We ran ωB97M-V/SMD//B3LYP-D4 on the second transition state in the aqueous cleavage of the Ge-Cl bond of Ge(OH)3-Cl by OH⁻ (3 further explicit waters, etchant at 1 mol/L, associative path; at this point: H transfer) and found that its Ge-Cl Wiberg bond order (bond to the leaving group) is 0.56, its intrinsic atomic orbital partial charge on the central germanium atom is 1.58 e and its IAO charge on the leaving Cl is -0.56 e.